First-principles data

crystal, symmetry, case, method, remark, γ_surf [J/m2]
Ra₂P, I4/mmm, (110) facet, r²SCAN+D4, -, 0.17
SrCo₂F₆, Cm, (201̄) facet, r2SCAN, may be polar, 0.56
Mg₂CdTeSe₂, Cmc2₁, (100) facet, r²SCAN+rVV10, -, 0.44
Be₁₉Sn₃Ge₂₀P₃₈, P2, (111̄) facet, r2SCAN, may be polar, 1.09
Ca₃WO₆ (tricalcium tungstate), P2₁/c, (100) facet, r2SCAN, -, 1.15
YAu₃, Pmmn, (011) facet, r2SCAN, -, 0.97
InI (indium(I) iodide), Cmcm, (010) facet, r²SCAN+rVV10, -, 0.21
BiSc(BO₃)₂, R3̄, (112̄0) facet, r2SCAN, -, 0.79